DFT results

We ran DFT-r2SCAN on the O_{C}–Si_{C} pair in 4H-silicon carbide (most stable geometry for each charge state) (remark: not checked against measurements) and found that its defect relaxation volume in charge state +2 at E_F = E_VBM is 15.4 Å^3, its charge-state +2 relaxation volume, Fermi level pinned to the conduction band edge is 16.2 Å^3, its dE_f/dε_∥ ((001) biaxial strain, tension positive, charge state +2, E_F = E_VBM) is -518 meV/%, its rate of change of the formation energy with uniaxial-stress tensile strain along [100], q = +2, Fermi energy at the valence band edge, lowest value over orientations is -231 meV/% and its formation energy change per unit tensile strain under [100] uniaxial stress, highest value over orientations, q = +2, E_F at the valence band maximum is -160 meV/%.